AlN, defect pair of a N vacancy and a Be-on-Al substitution, charge 0, atom: Al with 3 N at 1.89 to 1.90 Å, 1.9 Å from the defect by PBEsol ΔSCF on r2SCAN geometries (remark: such values missed their lab check, which had only other elements) => Al 2p BE shift vs. pristine crystal 0.08 eV
Al2O3 film on the Al0.25Ga0.75N(0001) substrate, Al atom (bonded to 3 N at 1.85 to 1.88 Å; 2.0 Å from the defect's centre; 3.4 Å into the Al0.25Ga0.75N from the interface at the Ga face (0001) of Al0.25Ga0.75N) at an N vacancy (charge +1; 4.0 Å into the Al0.25Ga0.75N from the interface at the Ga face (0001) of Al0.25Ga0.75N) in a stack by PBEsol ΔSCF on HSE06 geometries (remark: atoms' shifts narrowly missed their lab check; one small model of the interface; the glass has partly ordered; the frozen core made Al's shifts 12% off in test molecules) => XPS binding-energy shift of Al 2p from the same atom's defect-free value 0.68 eV, initial-state contribution to the Al 2p core-level shift relative to the same atom without the defect 1.05 eV, final-state contribution to the Al 2p core-level shift relative to the same atom without the defect -0.37 eV
epitaxial Al0.25Ga0.75N on GaN(0001) with no misfit strain relaxation, Al atom (bonded to 3 N at 1.86 Å; 2.1 Å from the defect's centre; 0.9 Å into the Al0.25Ga0.75N from the interface at the N face (000-1) of GaN) at an N vacancy (charge +1; 1.6 Å into the Al0.25Ga0.75N from the interface at the N face (000-1) of GaN) in a stack by r2SCAN ΔSCF on HSE06 geometries (remark: atoms' shifts narrowly missed their lab check; one small model of the interface; the alloy is an ordered stand-in; the frozen core made Al's shifts 12% off in test molecules) => XPS binding-energy shift of Al 2p from the same atom's defect-free value 0.74 eV
amorphous HfO2 on amorphous Al2O3, Al atom (bonded to 5 O at 1.76 to 1.95 Å; 2.2 Å from the defect's centre; 0.9 Å into the amorphous Al2O3 from the interface) at an O vacancy with added H (charge +3; 1.2 Å into the amorphous HfO2 from the interface) in a stack by r2SCAN ΔSCF on HSE06 geometries (remark: atoms' shifts narrowly missed their lab check; one small model of the interface; includes a wider rearrangement of the stack; atoms move off their sites; the passivant doesn't stay bonded at the defect; the frozen core made Al's shifts 12% off in test molecules) => Al 2p core-level shift with respect to the mean binding energy in the interior of a-Al2O3 without the defect 0.43 eV
rutile (TiO2), defect pair of a Ga-on-Ti substitution and an Al-on-Ti substitution, charge -2, atom: Al with 6 O at 1.89 to 1.95 Å, part of the defect by r2SCAN ΔSCF (remark: such values missed their lab check, which had only other elements) => Al 2p BE shift referenced to the aluminum-on-titanium defect with charge -1 -0.05 eV, Al 2p initial-state CLS vs. Al_Ti (q = -1) -0.06 eV, Al 2p XPS shift due to final-state effects (referenced to aluminum substituting for titanium in the -1 charge state) 0.01 eV
Ti3AlC(001)/a-HfO2/Ti3AlC(001) stack, Al atom (bonded to 1 H at 1.78 Å, 1 O at 1.97 Å and 4 Ti at 2.74 to 2.88 Å; bonded to the added H; in the electrode's outer plane) at interstitial H (0.9 Å outside the electrode's outer plane) in a stack by PBEsol ΔSCF on r2SCAN geometries (remark: atoms' shifts narrowly missed their lab check; one small model of the interface; the stack's own moments are left out; the frozen core made Al's shifts 12% off in test molecules) => EB(Al 2p) − mean EB(Al 2p, defect-free electrode interior) 0.59 eV, Al 2p initial-state shift with respect to the average binding energy in the electrode interior of the defect-free stack 0.47 eV, final-state contribution to the Al 2p core-level shift relative to the mean line inside the electrode without the defect 0.12 eV
Mo(110)–amorphous Al2O3–Mo(110) junction with O added at an areal density of 6.2 nm⁻², Al atom (bonded to 4 O at 1.79 to 2.08 Å; 1.9 Å from the defect's centre; 2.9 Å into the amorphous Al2O3 from the electrode's outer plane) at an O vacancy (3.7 Å into the amorphous Al2O3 from the electrode's outer plane) in a stack by PBEsol ΔSCF on r2SCAN geometries (remark: atoms' shifts narrowly missed their lab check; one small model of the interface; the stack has a lower, rebuilt form; a final state screened by an electron from the metal, up to 1 eV under the poorly screened one; the frozen core made Al's shifts 12% off in test molecules) => XPS binding-energy shift of Al 2p from the same atom's defect-free value -0.59 eV, initial-state contribution to the Al 2p core-level shift relative to the same atom without the defect 0.11 eV, final-state contribution to the Al 2p core-level shift relative to the same atom without the defect -0.70 eV
non-crystalline Al2O3 layer over a non-crystalline In3GaZn2O8 underlayer, Al atom (bonded to 5 O at 1.75 to 1.91 Å; 2.3 Å from the defect's centre; 5.3 Å into the amorphous Al2O3 from the interface) at interstitial H (charge +1; 3.6 Å into the amorphous Al2O3 from the interface) in a stack by PBEsol ΔSCF on HSE06 geometries (remark: atoms' shifts narrowly missed their lab check; one small model of the interface; includes a wider rearrangement of the stack; the frozen core made Al's shifts 12% off in test molecules) => Al 2p core-level shift with respect to the mean binding energy in the interior of a-Al2O3 without the defect 0.09 eV, Al 2p ΔBE (initial-state part, ref. mean BE inside a-Al2O3 without the defect) 0.02 eV, screening contribution to the Al 2p binding-energy shift with respect to the average inside the a-Al2O3 without the defect 0.07 eV
α-Al2O3 in R-3c, defect pair of a Zr-on-Al substitution and a C-on-O substitution, charge -1, atom: Al with 1 C at 1.86 Å and 5 O at 1.88 to 2.06 Å, 1.9 Å from the defect by HSE06 ΔSCF on r2SCAN geometries (remark: such values missed their lab check, which had only other elements) => Al 2p BE shift vs. pristine crystal -1.61 eV
non-crystalline ZrO2 layer over a non-crystalline Al2O3 underlayer, Al atom (bonded to 4 O at 1.71 to 1.72 Å; 2.2 Å from the defect's centre; 1.5 Å into the amorphous Al2O3 from the interface) at an O vacancy (charge +2; 2.0 Å into the amorphous Al2O3 from the interface) in a stack by PBEsol ΔSCF on HSE06 geometries (remark: atoms' shifts narrowly missed their lab check; one small model of the interface; includes a wider rearrangement of the stack; the frozen core made Al's shifts 12% off in test molecules) => XPS binding-energy shift of Al 2p from the same atom's defect-free value 0.21 eV, initial-state contribution to the Al 2p core-level shift relative to the same atom without the defect 0.18 eV, final-state contribution to the Al 2p core-level shift relative to the same atom without the defect 0.03 eV
metal-insulator-metal stack (amorphous Al2O3, TaN(001) electrodes, O excess of 4.8 atoms/nm²), Al atom (bonded to 5 O at 1.93 to 2.13 Å and 1 C at 1.94 Å; bonded to the added C; 4.0 Å into the amorphous Al2O3 from the electrode's outer plane) at C on O's site (2.1 Å into the amorphous Al2O3 from the electrode's outer plane) in a stack by LAK ΔSCF on r2SCAN geometries (remark: atoms' shifts narrowly missed their lab check; one small model of the interface; the stack has a lower, rebuilt form; the shift's zero is unsure by a few tenths of an eV; the frozen core made Al's shifts 12% off in test molecules) => EB(Al 2p) − ⟨EB⟩(Al 2p in defect-free amorphous Al2O3, 3–5.5 Å from the metal) -0.88 eV
beta-Si3N4, defect pair of a Ti-on-Si substitution and an Al-on-Si substitution, charge -1, atom: Al with 4 N at 1.82 to 1.83 Å, part of the defect by r2SCAN ΔSCF (remark: such values missed their lab check, which had only other elements) => Al 2p BE shift referenced to the aluminum-on-silicon defect with charge -1 0.02 eV, Al 2p initial-state CLS vs. Al_Si (q = -1) 0.07 eV, Al 2p XPS shift due to final-state effects (referenced to aluminum substituting for silicon in the -1 charge state) -0.05 eV